First-principles data

r2SCAN meta-GGA gives one added water molecule (whole or as two hydroxyls) in amorphous In-Zn oxide (In:Zn = 1:3) (Fermi level at the conduction band minimum, against water vapour) (remark: a learned potential made the glass; not checked against measurements, and a related check on crystals missed; without dispersion) a standard deviation over sites beside voids of the formation energy (charge 0, as two hydroxyls) of 0.27 eV.
DD-PBE0 predicts that one added water molecule (whole or as two hydroxyls) in amorphous In-Ga-Zn oxide (In:Ga:Zn = 3:1:2) (Fermi level at the conduction band minimum, against water vapour) (remark: a learned potential made the glass; not checked against measurements, and a related check on crystals missed; without dispersion) has a standard deviation over sites beside voids of the formation energy (charge 0, as two hydroxyls) of 0.47 eV and a standard deviation over sites beside voids of the formation energy (charge 0, as a whole molecule) of 0.23 eV.
DD-PBE0 gives amorphous In-Ga-O (In:Ga = 3:1) containing one interstitial H2 molecule (n-type limit with E_F at the CBM, vs. H2 gas) (remark: a learned potential made the glass; not checked against measurements) a site-to-site standard deviation of the formation energy E_f of undissociated H2 beside voids (charge 0) of 0.07 eV.
r2SCAN meta-GGA predicts that amorphous In-Ga-O (In:Ga = 1:5) containing one interstitial N2 molecule (n-type limit with E_F at the CBM, vs. N2 gas) (remark: a learned potential made the glass; not checked against measurements; without dispersion) has a standard deviation among sites neighboring voids of the formation energy of the defect with charge 0 of 0.35 eV.
r2SCAN meta-GGA gives an interstitial N2 molecule in amorphous In-Ga-Zn oxide (In:Ga:Zn = 3:1:1) (n-type limit with E_F at the CBM, vs. N2 gas) (remark: a learned potential made the glass; not checked against measurements; without dispersion) a standard deviation among sites neighboring voids of the formation energy of the defect with charge 0 of 0.41 eV.
DD-PBE0 gives amorphous In-Zn-O (In:Zn = 1:5) containing one interstitial O2 molecule (n-type limit with E_F at the CBM, vs. O2 gas) (remark: a learned potential made the glass; not checked against measurements, and a related check on crystals missed; without dispersion; the sites that gave a value needn't be typical) a standard deviation among sites neighboring voids of the formation energy of the defect with charge 0 of 0.39 eV.
r2SCAN meta-GGA gives an interstitial O2 molecule in amorphous In-Ga-Zn oxide (In:Ga:Zn = 5:1:3) (n-type limit with E_F at the CBM, vs. O2 gas) (remark: a learned potential made the glass; not checked against measurements, and a related check on crystals missed; without dispersion) a standard deviation among sites neighboring voids of the formation energy of the defect with charge 0 of 0.43 eV, a standard deviation among sites neighboring voids of the formation energy of the defect with charge -1 of 0.26 eV and a standard deviation among sites neighboring voids of the formation energy of the defect with charge -2 of 0.30 eV.
HSE06 (relaxed in HSE06) gives an interstitial H2 molecule in amorphous In-Ga-Zn oxide (In:Ga:Zn = 3:2:1) (Fermi level at the conduction band minimum, against H2 gas) (remark: a learned potential made the glass; not checked against measurements) a site-to-site standard deviation of the formation energy E_f of undissociated H2 beside voids (charge 0) of 0.12 eV.
DD-PBE0 predicts that amorphous Ga2O3 containing one interstitial N2 molecule (n-type limit with E_F at the CBM, vs. N2 gas) (remark: a learned potential made the glass; not checked against measurements; without dispersion) has a standard deviation among sites neighboring voids of the formation energy of the defect with charge 0 of 0.59 eV.
HSE06 hybrid DFT predicts that an interstitial N2 molecule in amorphous In-Ga-Zn oxide (In:Ga:Zn = 2:3:1) (n-type limit with E_F at the CBM, vs. N2 gas) (remark: a learned potential made the glass; not checked against measurements; without dispersion) has a standard deviation among sites neighboring voids of the formation energy of the defect with charge 0 of 0.50 eV.
DD-PBE0 gives a single O2 molecule in an interstitial position in low-density (5.24 g/cm³) amorphous InGaZnO4 (n-type limit with E_F at the CBM, vs. O2 gas) (remark: a learned potential made the glass; not checked against measurements, and a related check on crystals missed; without dispersion) a standard deviation among sites neighboring voids of the formation energy of the defect with charge 0 of 0.11 eV, a standard deviation among sites neighboring voids of the formation energy of the defect with charge -1 of 0.29 eV and a standard deviation among sites neighboring voids of the formation energy of the defect with charge -2 of 0.38 eV.
HISS gives amorphous Ga-Zn-O (Ga:Zn = 1:2) containing one interstitial H2 molecule (n-type limit with E_F at the CBM, vs. H2 gas) (remark: a learned potential made the glass; not checked against measurements) a site-to-site standard deviation of the formation energy E_f of undissociated H2 beside voids (charge 0) of 0.07 eV.
DD-PBE0 predicts that an interstitial N2 molecule in amorphous In-Ga-Zn oxide (In:Ga:Zn = 2:1:3) (n-type limit with E_F at the CBM, vs. N2 gas) (remark: a learned potential made the glass; not checked against measurements; without dispersion) has a standard deviation among sites neighboring voids of the formation energy of the defect with charge 0 of 0.58 eV.
HISS predicts that amorphous In-Zn-O (In:Zn = 5:1) containing one interstitial N2 molecule (n-type limit with E_F at the CBM, vs. N2 gas) (remark: a learned potential made the glass; not checked against measurements; without dispersion) has a standard deviation among sites neighboring voids of the formation energy of the defect with charge 0 of 0.37 eV.
DD-PBE0 predicts that amorphous In-Ga-O (In:Ga = 1:1) containing one interstitial N2 molecule (n-type limit with E_F at the CBM, vs. N2 gas) (remark: a learned potential made the glass; not checked against measurements; without dispersion) has a standard deviation among sites neighboring voids of the formation energy of the defect with charge 0 of 0.51 eV.
HISS gives an interstitial N2 molecule in amorphous In-Ga-Zn oxide (In:Ga:Zn = 2:1:1) (n-type limit with E_F at the CBM, vs. N2 gas) (remark: a learned potential made the glass; not checked against measurements; without dispersion) a standard deviation among sites neighboring voids of the formation energy of the defect with charge 0 of 0.65 eV.
HISS predicts that an interstitial H2 molecule in amorphous Ga-Zn oxide (Ga:Zn = 5:1) (Fermi level at the conduction band minimum, against H2 gas) (remark: a learned potential made the glass; not checked against measurements) has a site-to-site standard deviation of the formation energy E_f of undissociated H2 beside voids (charge 0) of 0.10 eV.
HSE06 (relaxed in HSE06) gives amorphous In-Zn-O (In:Zn = 1:2) containing one interstitial O2 molecule (n-type limit with E_F at the CBM, vs. O2 gas) (remark: a learned potential made the glass; not checked against measurements, and a related check on crystals missed; without dispersion) a standard deviation among sites neighboring voids of the formation energy of the defect with charge 0 of 0.30 eV, a standard deviation among sites neighboring voids of the formation energy of the defect with charge -1 of 0.30 eV and a standard deviation among sites neighboring voids of the formation energy of the defect with charge -2 of 0.28 eV.
HISS gives amorphous In-Zn-O (In:Zn = 2:1) containing one interstitial O2 molecule (n-type limit with E_F at the CBM, vs. O2 gas) (remark: a learned potential made the glass; not checked against measurements, and a related check on crystals missed; without dispersion) a standard deviation among sites neighboring voids of the formation energy of the defect with charge 0 of 0.46 eV, a standard deviation among sites neighboring voids of the formation energy of the defect with charge -1 of 0.41 eV and a standard deviation among sites neighboring voids of the formation energy of the defect with charge -2 of 0.45 eV.
HSE06 hybrid DFT predicts that one added water molecule (whole or as two hydroxyls) in amorphous In-Ga-Zn oxide (In:Ga:Zn = 1:1:2) (Fermi level at the conduction band minimum, against water vapour) (remark: a learned potential made the glass; not checked against measurements, and a related check on crystals missed; without dispersion) has a standard deviation over sites beside voids of the formation energy (charge 0, as two hydroxyls) of 0.32 eV and a standard deviation over sites beside voids of the formation energy (charge 0, as a whole molecule) of 0.31 eV.
r2SCAN meta-GGA predicts that an interstitial O2 molecule in amorphous In-Ga-Zn oxide (In:Ga:Zn = 1:3:2) (Fermi level at the conduction band minimum, against O2 gas) (remark: a learned potential made the glass; not checked against measurements, and a related check on crystals missed; without dispersion) has a standard deviation among sites neighboring voids of the formation energy of the defect with charge 0 of 0.24 eV, a standard deviation among sites neighboring voids of the formation energy of the defect with charge -1 of 0.26 eV and a standard deviation among sites neighboring voids of the formation energy of the defect with charge -2 of 0.41 eV.
HISS predicts that an interstitial H2 molecule in amorphous In-Ga-Zn oxide (In:Ga:Zn = 4:1:1) (n-type limit with E_F at the CBM, vs. H2 gas) (remark: a learned potential made the glass; not checked against measurements) has a site-to-site standard deviation of the formation energy E_f of undissociated H2 beside voids (charge 0) of 0.15 eV.
HISS gives an interstitial O2 molecule in amorphous In-Ga-Zn oxide (In:Ga:Zn = 5:1:6) (n-type limit with E_F at the CBM, vs. O2 gas) (remark: a learned potential made the glass; not checked against measurements, and a related check on crystals missed; without dispersion) a standard deviation among sites neighboring voids of the formation energy of the defect with charge 0 of 0.24 eV, a standard deviation among sites neighboring voids of the formation energy of the defect with charge -1 of 0.25 eV and a standard deviation among sites neighboring voids of the formation energy of the defect with charge -2 of 0.34 eV.
r2SCAN meta-GGA predicts that an interstitial H2 molecule in amorphous In-Ga-Zn oxide (In:Ga:Zn = 1:4:1) (n-type limit with E_F at the CBM, vs. H2 gas) (remark: a learned potential made the glass; not checked against measurements) has a site-to-site standard deviation of the formation energy E_f of undissociated H2 beside voids (charge 0) of 0.09 eV.